First-principles data

With SevenNet-0 (machine-learned potential), we obtain for the (11-20) surface of CrAlF6 (space group R-3) (5.0 Å film) a specific surface energy of 0.80 J/m².

Calculations on the (100) surface plane of BaGaSbF (space group P4/nmm) (d_slab = 4.8 Å) with GGA-PBEsol yield a specific surface energy of 0.52 J/m².

With PET-OMat-S (machine-learned potential), we obtain for the (001) surface plane of BiAlTe3 (space group P21/m) (d_slab = 21.4 Å) a specific surface energy of 0.27 J/m².

Calculations on the (110) surface plane of IrRhZnAl (space group F-43m) (d_slab = 6.3 Å) with PET-OMAD-S (machine-learned potential) yield a specific surface energy of 2.10 J/m².